Compound, Space group, Theory, net magnetization [Bohr magnetons per atom]
FeMg₃Cl₈, C2/m, r²SCAN+U+rVV10, 0.00
PtNiBa₂, R3m, r²SCAN+rVV10, 0.04
Fe₂Cl₃F, C2/m, r²SCAN+U+rVV10, 0.00
Cu₆Y₂Ba₄O₁₃, Pmmm, r2SCAN, 0.00
Ag₃F₈, P2₁/c, r2SCAN, 0.00
GdTe₂, P4/nmm, r²SCAN+rVV10, 0.00
Mo₆SrS₈, R-3, r2SCAN, 0.12
BaCo₂As₂O₈, R-3, r²SCAN+U, 0.46